cubic MgTi (Pm-3m, cubic) by PBE -> DOS near E_F (about ±0.2 eV) 0.852 states/eV per atom, ⟨v_F⟩ 2.130 10⁵ m/s, total energy with respect to the CuPt structure type 67.56 meV/atom
hexagonal NiMnGe (P63/mmc, hexagonal), -1.5% uniaxial strain along [1-100] by PBE -> DOS near E_F (about ±0.2 eV) 0.704 states/eV per atom, degree of spin polarisation around E_F -18.05 %, maximum local spin moment 2.875 μB, strain energy 2.023 meV/atom, longitudinal stress in uniaxial tension (+) or compression (−) -3.125 GPa
RuCoSi4 (P4/mmm) by PBEsol -> DOS near E_F (about ±0.2 eV) 0.441 states/eV per atom
cubic GaMo6P (Pm-3, cubic) by r2SCAN -> DOS near E_F (about ±0.2 eV) 0.427 states/eV per atom
TaGe2 (P6222), +3% uniaxial strain along [0001], other dimensions held by optB88-vdW -> DOS near E_F (about ±0.2 eV) 0.412 states/eV per atom, longitudinal stress in uniaxial tension (+) or compression (−) 9.958 GPa
rhombohedral TiBeCTe (R3m, rhombohedral) by rev-vdW-DF2 -> DOS near E_F (about ±0.2 eV) 0.689 states/eV per atom, ⟨v_F⟩ 3.226 10⁵ m/s
B31 nickel monosilicide, -2.4% biaxial strain in the (010) plane, other dimensions held by r2SCAN -> DOS near E_F (about ±0.2 eV) 0.220 states/eV per atom
rhombohedral Ga3SbTe6 (R3m, rhombohedral) by PBE+D3(BJ) -> DOS near E_F (about ±0.2 eV) 0.410 states/eV per atom
monoclinic Al4Pt3 (C2/m, monoclinic) by PBEsol -> DOS near E_F (about ±0.2 eV) 0.382 states/eV per atom
Au3Sn2Bi2 (Cm), at 9 GPa by PBEsol -> DOS near E_F (about ±0.2 eV) 0.384 states/eV per atom
orthorhombic CdLaLiSb2 (Pmmm, orthorhombic), at 5 GPa by vdW-DF-C09 -> DOS near E_F (about ±0.2 eV) 0.361 states/eV per atom
B2 cobalt aluminide by r2SCAN -> DOS near E_F (about ±0.2 eV) 0.362 states/eV per atom, ⟨v_F⟩ 3.235 10⁵ m/s, Voigt–Reuss–Hill shear modulus 132.6 GPa, VRH-averaged elastic modulus E 326.2 GPa, C11 330.3 GPa, C12 137.3 GPa [lab value: Young's modulus 294 GPa (B2)]
tetragonal NiCo2Fe (P4/mmm, tetragonal) by LAK -> DOS near E_F (about ±0.2 eV) 0.650 states/eV per atom, ⟨v_F⟩ 3.965 10⁵ m/s, degree of spin polarisation around E_F -61.20 %, maximum local spin moment 3.047 μB
tetragonal NbRuSr2O6 (I4/m, tetragonal) by TPSS -> DOS near E_F (about ±0.2 eV) 0.319 states/eV per atom, degree of spin polarisation around E_F -93.71 %, maximum local spin moment 0.771 μB
orthorhombic Hg3Sb (Pmm2, orthorhombic), on the lattice of Ag3Sb by PBE -> DOS near E_F (about ±0.2 eV) 0.404 states/eV per atom
monoclinic Cr2Nb3N5 (C2/m, monoclinic), +3.6% biaxial strain in the (100) plane by r2SCAN -> DOS near E_F (about ±0.2 eV) 0.480 states/eV per atom, degree of spin polarisation around E_F 20.30 %, maximum local spin moment 2.509 μB
PtCoNi2Si4 (Pm), on the lattice of PtPdNi2Si4 by r2SCAN -> DOS near E_F (about ±0.2 eV) 0.296 states/eV per atom
tetragonal Ir2GeSi2 (I4/mmm, tetragonal), +1.5% biaxial strain in the (001) plane by PBEsol -> DOS near E_F (about ±0.2 eV) 0.421 states/eV per atom, strain energy 6.826 meV/atom, mean in-plane stress σ_∥ (positive = tensile) 4.524 GPa
HfZrTiN3 (P3m1), -1.5% biaxial strain in the (0001) plane by MS2 (remark: doubtful: the k-mesh, or the interpolation on it, may be too coarse) -> DOS near E_F (about ±0.2 eV) 0.329 states/eV per atom
tetragonal MoCrO6 (P4/mmm, tetragonal), at 5 GPa by PBEsol -> DOS near E_F (about ±0.2 eV) 0.444 states/eV per atom, degree of spin polarisation around E_F -13.24 %, maximum local spin moment 0.075 μB
rock-salt InN (Fm-3m) by revPBE (remark: doubtful) -> DOS near E_F (about ±0.2 eV) 0.025 states/eV per atom
tetragonal In2Zr3Ca3C2 (P-4m2, tetragonal) by r2SCAN -> DOS near E_F (about ±0.2 eV) 0.283 states/eV per atom
tetragonal Ni2PtFe3 (P4/mmm, tetragonal) by PBE -> DOS near E_F (about ±0.2 eV) 0.698 states/eV per atom, degree of spin polarisation around E_F -52.32 %, maximum local spin moment 2.745 μB
WNbS2Te2, two-dimensional (2D) nanosheet, -0.5% biaxial strain in its plane by r2SCAN -> DOS near E_F (about ±0.2 eV) 0.584 states/eV per atom
Ga2MnGeTe5 (P3m1) by PBEsol -> DOS near E_F (about ±0.2 eV) 0.445 states/eV per atom, degree of spin polarisation around E_F 2.35 %, maximum local spin moment 3.863 μB
hexagonal manganese antimonide (P63/mmc, hexagonal) by revTPSS -> DOS near E_F (about ±0.2 eV) 0.570 states/eV per atom, degree of spin polarisation around E_F -17.71 %, maximum local spin moment 3.125 μB [lab value: ordered moment 3.3 μB (powder, for Mn, 293 K, form factor extrapolated to H = 0, neutron diffraction)]
trigonal SnCuAu2 (P3m1, trigonal) by r2SCAN -> DOS near E_F (about ±0.2 eV) 0.371 states/eV per atom
1T-platinum diselenide, -4.5% biaxial strain in the (0001) plane, other dimensions held by rev-vdW-DF2 -> DOS near E_F (about ±0.2 eV) 0.238 states/eV per atom, strain energy 66.63 meV/atom, mean in-plane stress σ_∥ (positive = tensile) -12.31 GPa
Ta2VC3 (Immm), +1.5% biaxial strain in the (100) plane by PBEsol -> DOS near E_F (about ±0.2 eV) 0.423 states/eV per atom
rhombohedral TaZrC (R3m, rhombohedral), on the lattice of TiTaC by RPBE -> DOS near E_F (about ±0.2 eV) 0.601 states/eV per atom, ⟨v_F⟩ 4.200 10⁵ m/s
tetragonal NbTiO4 (I-4m2, tetragonal) by r2SCAN -> DOS near E_F (about ±0.2 eV) 0.435 states/eV per atom, degree of spin polarisation around E_F 77.92 %, maximum local spin moment 0.450 μB
orthorhombic Nb2HfMg (Pmm2, orthorhombic), at 8 GPa by LDA -> DOS near E_F (about ±0.2 eV) 1.063 states/eV per atom